First-principles data

We ran r²SCAN on r²SCAN+rVV10 geometries on the reaction Si-C + CH3OH → Si-OCH3 + H-C of one molecule with one Si-C bond in amorphous SiBCN containing 8 atomic percent hydrogen (modeled as Si28B24N54C8H10) (at one 1.93 Å Si–C linkage selected for a low-energy saddle point, target Si bonded to 3 N and 1 C, leaving C to 2 B and 2 Si, with Si–C–X angles of 95°, 112° and 129°) (remark: the same calculation in r2SCAN+rVV10 missed its lab check on reaction energies; the glass is a bond-switching model; other bonds change too; this glass's gap and easiest reactions may be those of defects) and found that its E(product) − E(empty glass) − E(free molecule) is -0.03 eV. We ran r²SCAN on interstitial F complexed with interstitial O in zinc-blende Si0.5Ge0.5 (an ordered alloy, charge +1, Cs symmetry, local vibrational mode: the 4th highest of 5, in a phonon gap) (remark: its lab check passed, but had no case like this) and found that its isotopic shift in harmonic frequency when the defect's ¹⁶O is replaced by ¹⁸O is -0.3 cm^-1 and its change in harmonic wavenumber when one silicon-28 atom 1.61 Å from the defect's oxygen is replaced by silicon-30 is -4.0 cm^-1. We ran r²SCAN on the antipolar Pbca phase of HfO2 with 6.25% of the cations replaced by Al, another 6.25% by Gd and 3.12% of the O atoms removed for charge compensation (cell and ions relaxed to zero stress, single Hf28Al2Gd2O62 SQS cell) (remark: not checked against measurements; 4f levels left out) and found that its computed energy gap (counting any defect levels) is 4.64 eV. We ran r²SCAN molecular dynamics on the recoil ejection of Si(CH3)3 from the surface of (101) face of α-cristobalite SiO2 carrying 2.4 OTMS and 2.4 OH per nm² (recoil: 9.128 eV to whole Si(CH3)3, direction: outward normal, surface attachment: 1 Si-O bond, depth of group's Si below highest atom: 2.25 Å, cell: 1.63 nm², temperature: 0 K, one trajectory) and found that its outward normal displacement Δz of Si(CH3)3 at 11.8 fs is 0.560 Å, its outward normal displacement Δz of Si(CH3)3 at 23.8 fs is 1.05 Å, its outward normal displacement Δz of Si(CH3)3 at 37.3 fs is 1.51 Å, its outward normal displacement Δz of Si(CH3)3 at 55.3 fs is 2.03 Å, its outward normal displacement Δz of Si(CH3)3 at 74.8 fs is 2.5 Å and its outward normal displacement Δz of Si(CH3)3 at 98.8 fs is 3.02 Å. We ran transition-state theory on RPBE//r²SCAN+rVV10 on the ligand transfer F* + HfCl4 → Cl* + HfFCl3, which hands Cl to a top Zn atom (originally bonded to 4 F and 1 O) on fluorinated wz-ZnO(10-10), 11.9 F nm⁻² (periodic surface cell, 1.34 nm² in area) (remark: r2SCAN+rVV10 missed its lab check on barriers; a higher saddle may lie on the way; the products lie above the transition state; the saddle may be that of another motion; the surface is metastable, as it has a lower form) and found that its log10 k_ads→TS (s⁻¹) at 150 °C, adsorbed state as reactant is 8.3, its log10 k_ads→TS (s⁻¹) at 250 °C, adsorbed state as reactant is 9.2 and its log10 k_ads→TS (s⁻¹) at 350 °C, adsorbed state as reactant is 9.8. We ran r²SCAN on a free-standing 1.02 nm diameter [100] nanowire of TiSi (Pnma) (36 atoms per repeat, as Ti18Si18) and found that its fraction of bulk bonds broken in the ideal cut (bond cutoff 3.08 Å) is 24 % and its fraction of atoms with CN < CN_bulk in the ideal bulk-truncated structure is 67 %. We ran r²SCAN + harmonic transition-state theory on He hopping between interstitial positions in titanium nitride Ti2N (P42/mnm) (along the [001] axis of maximum diffusivity) (remark: not checked against measurements; in at least one functional the barrier is too small to resolve; rough, as the barrier is comparable to kT) and found that its base-10 logarithm of the diffusivity D (m²/s) at 100 °C is -7.5, its base-10 logarithm of the diffusivity D (m²/s) at 400 °C is -7.4, its base-10 logarithm of the diffusivity D (m²/s) at 800 °C is -7.3, its Arrhenius activation energy E_a of diffusion at 400 °C is 0.02 eV and its base-10 logarithm of the Arrhenius prefactor for diffusion in m²/s at 400 °C is -7.2. We ran HSE on a Li dopant on an Al site in ordered Ga0.125Al0.875N (Cm) (alloy with ordered site occupancy, 2a crystallographic site with 4 adjacent nitrogen atoms, 1.90 Å away on average) (remark: a lower state may be missing; the host's gap may be too narrow) and found that its (1-/2-) CTL above the VBM is 1.74 eV and its (1-/2-) CTL below the CBM is 3.49 eV.